a-InGaZnO4, Zn atom (bonded to 5 O; 3.90 Å from the defect) at an O vacancy (charge 0; the missing O was bonded to 1 In, 1 Ga and 1 Zn; nearest metals Zn at 1.6 Å, Ga at 1.9 Å, In at 1.9 Å, Ga at 2.6 Å and Ga at 3.0 Å)
functional: r2SCAN
remark: not checked against measurements; a learned potential made the glass; with the core hole its sign may differ
ΔEB(Zn 1s, initial state) with respect to the pristine-film Zn average: -0.36 eV
initial-state Zn 1s core-level binding energy shift relative to the same atom in the defect-free structure: -0.08 eV